First-principles data

[GGA-PBEsol] orthorhombic EuPt (Cmcm): ΔHf = -1.0 eV atom⁻¹
[LDA] monoclinic Cd3Mg3S2Te4 (Pm) (remark: doubtful: it includes the strain energy of another functional's geometry): ΔHf = -0.7 eV atom⁻¹
[r²SCAN] hexagonal ScBiIn2O6 (P-6m2): ΔHf = -2.1 eV atom⁻¹
[r²SCAN] rhombohedral LiScO2 (lithium scandate) (R-3m): ΔHf = -3.1 eV atom⁻¹
[PET-OMAD-S (machine-learned potential)] trigonal ordered In0.5Ga0.25Al0.25P (P3m1): ΔHf = -0.3 eV atom⁻¹
[r²SCAN] Rb2TeO2F4 (I4/m): ΔHf = -2.3 eV atom⁻¹
[PET-OMAD-S (machine-learned potential)] rhombohedral ordered Ga0.75Al0.25As0.625Sb0.375 (R3m): ΔHf = -0.2 eV atom⁻¹
[GGA-PBEsol] rhombohedral Zr2IrGa3 (R-3m): ΔHf = -0.7 eV atom⁻¹
[HSE] LaBr3 (P63/mmc): ΔHf = -2.1 eV atom⁻¹ [expt.: LaBr3 (P63/m): formation enthalpy -907.09 kJ/mol (298 K)]
[SevenNet-l3i5 (machine-learned potential)] trigonal Ni2CoCuSn4 (P-3m1): ΔHf = -0.1 eV atom⁻¹
[SCAN] FrKScAgCl6 (F-43m): ΔHf = -2.0 eV atom⁻¹
[vdW-DF-C09] rhombohedral HgPb2Sn2Te5 (R3m): ΔHf = -0.3 eV atom⁻¹